Crystal  Space group  Functional  Atomic volume [Å3/atom]
PbCuO2Cl  Cmcm  r2SCAN  18